Computed values

The (11-20) face of ZnInAsTe in R3m (10.7 Å thick film) was studied in HSEsol+SOC, where its calculated direct gap E_g,dir equals 1.348 eV.
The (110) face of RhIr2Te6 in C2/m (7.9 Å thick film) was studied in HISS, where its electron work function equals 5.3 eV.
Within SevenNet-0 (machine-learned potential), NbMo3 in Fm-3m (remark: without LO-TO splitting) is found to have a highest optical phonon frequency at Γ of 151 cm-1.
Within rVV10, NbSn2Te3SSe2 in Cm is found to have a DOS near E_F (about ±0.4 eV) of 0.514 states/eV per atom and a mixing energy relative to NbSn2S4Se2 and NbSn2Te4Se2 in the C2/m structure of -19.45 meV/atom.
Within r²SCAN+SOC, the neutral Va_{Mg} defect (next to 3 Se and 1 Te) in Mg2Cd4Se3Te3 in Cm (relative to the pure elements, supercell of 36 atoms) (remark: doubtful: it includes the strain energy of another functional's geometry) is found to have a ΔE_f of 4.4 eV.
A vanadium substitutional in BC8 silicon (substituted fraction x = 1/64) was studied in DFT (LDA) (remark: doubtful: the moment doesn't fit the electron count, so bands are partly filled on this k-mesh), where its net spin magnetization integrated over the cell equals 1.75 μB and its largest single-site spin moment (m_max) equals 1.541 μB.
Within DFT (LDA), the Cu_{Ir} defect in Mg4IrZn in I4/mcm (substituted fraction x = 1/8) (remark: doubtful: it includes the strain energy of another functional's geometry) is found to have a ΔE_sub of 1.2 eV.
Within DFT (LDA), the Zr_{Hf} defect in Hf2Ni3Cu4 in C2/m (substituted fraction x = 1/8) (remark: doubtful: it includes the strain energy of another functional's geometry) is found to have a ΔE_sub of 0.1 eV.